Calculated properties

amorphous SiO₂ after drying, with exposed, strained Si and a free OH coverage of 1.4 per nm², reaction O-H* + HfCl4 → O-HfCl3* + HCl at a full inhibitor layer of aniline (bound by aniline → C6H6N* + H*; 1.4 per nm²), 1.45 nm² cell, gas at 10 Pa / transition-state theory on ωB97M-V//r2SCAN+rVV10 (remark: not checked against measurements; one patch of a glass that a learned potential made; the slab has a lower form; with estimated vibrations) / common logarithm of the net per-site reaction rate in s⁻¹ at 150 °C, competition from other reactions ignored 4.0 / common logarithm of the net per-site reaction rate in s⁻¹ at 250 °C, competition from other reactions ignored 4.1 / common logarithm of the net per-site reaction rate in s⁻¹ at 350 °C, competition from other reactions ignored 3.9